First-principles data

| formula | symmetry | case | measured | method | remark | ionization potential [eV] |
|---|---|---|---|---|---|---|
| ordered Hf0.5Zr0.5Se2 | P2/c, No. 13 | free-standing 2D crystal, 1L | - | r2SCAN+D3(BJ) | - | 5.9 |
| ZnO | F-43m, No. 216 | (110)-oriented surface, 8.2 Å thick layer | ZnO (P63mc): ionisation energy 7.82 eV (photoemission threshold) | DFT-PBE | - | 6.0 |
| ordered Ca0.5Sr0.5F2 | R-3m, No. 166 | (11-20)-oriented surface, 4.0 Å thick layer | - | RPBE+D3 | - | 7.0 |
| alpha-PbO | - | free-standing 2D crystal, 2-layer slab | - | DFT (LDA) | - | 4.7 |
| Al2CS | P3m1, No. 156 | (11-20)-oriented surface, 8.6 Å thick layer | - | DFT-PBE | - | 4.7 |
| PtK2C2 | P-3m1, No. 164 | (11-20)-oriented surface, 5.1 Å thick layer | - | HSE06@PBE | - | 2.0 |
| HfO2 | P42/nmc | (100) surface, 9.0 Å film | - | DFT-PBE | - | 5.0 |
| BiAgS2 | R-3m, No. 166 | (11-20)-oriented surface, 8.3 Å thick layer | - | DFT-PBE | - | 5.1 |
| Bi3SbSeSTe4 | - | free-standing 2D crystal | - | DFT-PBE | doubtful | 5.0 |
| orthorhombic MoO3 | - | free-standing 2D crystal, 1L | MoO3 (Pnma): ionisation energy 9.5 eV | DFT-PBE | - | 8.5 |
| chalcopyrite AgInS2 | I-42d | (110) surface, 6.2 Å film | - | DFT-PBEsol | - | 5.8 |
| InBP2 | P3m1, No. 156 | (11-20)-oriented surface, 7.3 Å thick layer | - | DFT-PBE | - | 4.8 |